## RbCu<sub>2</sub>ThCl<sub>8</sub> [P-1, no. 2]
HSE06 results
maximum absolute local magnetic moment on Cu (atomic-sphere integration): 0.34 μ_B
maximum absolute local magnetic moment on Cl (atomic-sphere integration): 0.10 μ_B

## Ni3Ir2Ga3 [Cmmm]
r2SCAN results
logarithmic volume derivative of the magnetic moment: 4.75
hydrostatic bulk modulus: 215 GPa

## ordered Ba<sub>0.5</sub>Ca<sub>0.5</sub>Sn [Cmcm, no. 63]
r2SCAN results
interband contribution to ε<sub>2</sub> at 0.5 eV: 13
interband contribution to ε<sub>2</sub> at 0.75 eV: 8.0
interband contribution to ε<sub>2</sub> at 1 eV: 6.3
interband contribution to ε<sub>2</sub> at 1.25 eV: 6.5
interband contribution to ε<sub>2</sub> at 1.5 eV: 12
interband contribution to ε<sub>2</sub> at 2 eV: 19

## Ni4GaB [Immm]
r2SCAN results
hyperbolic bandwidth: 0.00 eV
interband ε<sub>2</sub> averaged over 800–2500 nm: 50

## Bi<sub>2</sub>NiRhO<sub>6</sub> [P2<sub>1</sub>/c, no. 14]
r2SCAN+U results
V<sub>zz</sub>(Bi): -9.55 ×10²¹ V/m²
η of the EFG at Bi: 0.40
absolute value of the nuclear quadrupole coupling constant of bismuth: 97.5 MHz
highest-frequency Bi NQR line: 16.0 MHz
V<sub>zz</sub>(Ni): -1.54 ×10²¹ V/m²
η of the EFG at Ni: 0.88

## Sr<sub>2</sub>PuNbO<sub>6</sub> [C2/m, no. 12]
r2SCAN shifted to the HSE06 gap results
calculated absorption onset energy minus bandgap: 0.16 eV
E<sub>onset</sub> (direct absorption, α = 10/μm): 2.00 eV
direct optical absorption coefficient α at λ = 589 nm: 15 per μm
maximum theoretical PV efficiency for a 0.5-micrometer-thick absorber (direct absorption only): 24.2 %

## La<sub>2</sub>RhPd [Amm2, no. 38]
r2SCAN results
heat of formation: -0.82 eV per atom

## SrNiGe3 [I4mm]
r2SCAN results
cell volume per atom: 19.0 Å3/atom

## FePt3 [P63/mmc]
r2SCAN results
average Bader charge of Fe: 1.04 e
average Bader charge of Pt: -0.35 e

## PdCu4Au [P21/m]
r2SCAN results
cell volume per atom: 13.1 Å3/atom

## Ca2MgPt2Ga3 [Cm]
r2SCAN results
heat of formation: -0.82 eV per atom

## TaP<sub>2</sub>Se<sub>6</sub> [R3, no. 146]
r2SCAN+rVV10 results
V<sub>zz</sub>(Ta): -0.78 ×10²¹ V/m²
η of the EFG at Ta: 0.00
absolute value of the nuclear quadrupole coupling constant of tantalum: 59.7 MHz
highest-frequency Ta NQR line: 12.8 MHz

## NiMn3Cr2(PO4)6 [P1]
r2SCAN+U results
magnetization M: 0.19 μB per atom

## AcSiBO<sub>5</sub> [P3<sub>1</sub>21, no. 152]
r2SCAN results
absolute value of the nuclear quadrupole coupling constant of boron: 0.448 MHz
highest-frequency B NQR line: 0.240 MHz

## MnHfSb<sub>2</sub>O<sub>8</sub> [Cmmm, no. 65]
r2SCAN+U results
bandgap pressure coefficient α<sub>P</sub>: 3.6 meV/GPa
calculated ∂E<sub>g</sub>/∂(ln V): -0.67 eV
calculated logarithmic volume derivative of the minimum direct bandgap: -0.40 eV
logarithmic volume derivative of the magnetic moment: 0.05
hydrostatic bulk modulus: 186 GPa

## TiNb<sub>2</sub>O<sub>6</sub> [C2, no. 5]
r2SCAN+U results
C<sub>44</sub>: 100 GPa
C<sub>55</sub>: 92.2 GPa
C<sub>66</sub>: 93.9 GPa
C<sub>15</sub>: -4.8 GPa
C<sub>25</sub>: -24.4 GPa
C<sub>35</sub>: 2.0 GPa